{"compound": "the bcc Mo(110) / Ti-terminated Mn5Si3-type Ti5Si3(10-10) junction", "system": "listed from the bottom up, matched at 11:2 surface cells, strained by up to 1.1%, each crystal's close-packed rows turned from the last one's by 8°", "method": "GGA-PBEsol", "remark": "the same calculation in r2SCAN missed its lab check; an idealized interface", "W_a for Ti₅Si₃ over Mo [J m⁻²]": 4.48}
{"compound": "the bcc Mo(110) / D022 Al3Nb(112) junction", "system": "listed from the bottom up, matched at 12:3 surface cells, strained by up to 0.7%, close-packed rows parallel", "method": "GGA-PBEsol", "remark": "the same calculation in r2SCAN missed its lab check; an idealized interface", "W_a for Al₃Nb over Mo [J m⁻²]": 4.33}
{"compound": "the fcc Cu(111) / 2 atomic planes of hcp Ti(0001) / fcc Cu(111) junction", "system": "listed from the bottom up, matched at 4:3:4 surface cells, strained by up to 0.4%, each crystal's close-packed rows turned from the last one's by 30° then 30°, the two leads twinned", "method": "RPBE", "remark": "the same calculation in r2SCAN missed its lab check; an idealized interface; a lower structure may exist", "W_ad of the Ti/upper Cu interface [J m⁻²]": 2.69}
{"compound": "interface of fcc Ir(111) with overlying CsCl-type IrAl(110)", "system": "stacking listed from the bottom, 15:8 coincidence supercell, up to 1.9% strain, close-packed rows aligned", "method": "r²SCAN", "remark": "this method missed its lab check; an idealized interface", "W_a for IrAl over Ir [J m⁻²]": 4.10}
{"compound": "fcc/C40 interface with Cu(111) ∥ TaSi₂(0001)", "system": "listed bottom to top, common cell with 13:4 surface unit cells, peak strain 2.4%, successive crystals' close-packed directions rotated 14°", "method": "GGA-PBEsol", "remark": "the same calculation in r2SCAN missed its lab check; an idealized interface", "W_a for TaSi₂ over Cu [J m⁻²]": 3.08}
{"compound": "N-terminated rock-salt TiN(111) / L12 Al3Sc(111) junction", "system": "stacking listed from the bottom, 4:1 coincidence supercell, up to 1.8% strain, close-packed rows aligned", "method": "r²SCAN", "remark": "this method missed its lab check; an idealized interface", "adhesion energy of Al₃Sc on TiN [J m⁻²]": 4.46}
{"compound": "the bcc Mo(110) / I4/mmm Pt2Si(112) junction", "system": "listed from the bottom up, matched at 6:2 surface cells, strained by up to 2.9%, each crystal's close-packed rows turned from the last one's by 16°", "method": "RPBE", "remark": "the same calculation in r2SCAN missed its lab check; an idealized interface", "W_a for Pt₂Si over Mo [J m⁻²]": 2.99}
{"compound": "Rh(111) under a methylated silica monolayer that faces it with 2 methyl groups and 2 hydroxyl groups per Si8O12 cell", "system": "a model of a low-k dielectric", "method": "RPBE+D4", "remark": "not checked against measurements; an idealized interface; its dispersion energy is unsure", "adhesion energy [J m⁻²]": 0.378}